compound; space group; method; result
ordered Cs0.5K0.5NO3; C2/c, #15; r²SCAN; "electron density-of-states effective mass 2.6 m_e; electron effective density of states (Nc) at 300 K 1.1e+20 cm^-3; CB1–CB2 separation 0.20 eV; m_h 11 m_e; effective hole mass for density of states calculations 10 m_e; effective DOS N_v (T = 300 K) 8.5e+20 cm^-3"
KIF; I4/mmm; r2SCAN+rVV10; "electron density-of-states effective mass 1.0 m_e; electron effective density of states (Nc) at 300 K 2.7e+19 cm^-3; CB1–CB2 separation 3.18 eV; m_h 0.96 m_e; effective hole mass for density of states calculations 4.3 m_e; effective DOS N_v (T = 300 K) 2.2e+20 cm^-3"
C9H9N3O6RbS2V; P-1, #2; r2SCAN+rVV10; "electron density-of-states effective mass 13 m_e; electron effective density of states (Nc) at 300 K 1.2e+21 cm^-3; CB1–CB2 separation 0.00 eV; m_h 7.6 m_e; effective hole mass for density of states calculations 7.6 m_e; effective DOS N_v (T = 300 K) 5.3e+20 cm^-3"
Li4BeN2; R-3m; r²SCAN; "electron density-of-states effective mass 1.4 m_e; electron effective density of states (Nc) at 300 K 4.2e+19 cm^-3; CB1–CB2 separation 2.87 eV; m_h 1.5 m_e; effective hole mass for density of states calculations 3.1 m_e; effective DOS N_v (T = 300 K) 1.3e+20 cm^-3"
C15H11BrN2O; P-1, #2; r2SCAN+rVV10; "electron density-of-states effective mass 4.2 m_e; electron effective density of states (Nc) at 300 K 2.2e+20 cm^-3; CB1–CB2 separation 0.04 eV; m_h 6.0 m_e; effective hole mass for density of states calculations 6.8 m_e; effective DOS N_v (T = 300 K) 4.4e+20 cm^-3"
C3H3O2Br; Cmc21, #36; r2SCAN+rVV10; "electron density-of-states effective mass 7.4 m_e; electron effective density of states (Nc) at 300 K 5.1e+20 cm^-3; CB1–CB2 separation 0.12 eV; m_h 4.8 m_e; effective hole mass for density of states calculations 7.4 m_e; effective DOS N_v (T = 300 K) 5e+20 cm^-3"
Ca2PuBr6; R-3, #148; r2SCAN+rVV10; "electron density-of-states effective mass 5.5 m_e; electron effective density of states (Nc) at 300 K 3.3e+20 cm^-3; spacing of the two lowest conduction bands in the spin channel of the CBM 0.17 eV; ΔE from CBM to opposite-spin CBM 0.41 eV; effective hole mass for density of states calculations 17 m_e; effective DOS N_v (T = 300 K) 1.8e+21 cm^-3"
HoMnO3; Pnma; r2SCAN+U; "electron density-of-states effective mass 2.0 m_e; electron effective density of states (Nc) at 300 K 7.2e+19 cm^-3; spacing of the two lowest conduction bands in the spin channel of the CBM 0.38 eV; ΔE from CBM to opposite-spin CBM 1.90 eV; m_h 2.6 m_e; effective hole mass for density of states calculations 2.7 m_e"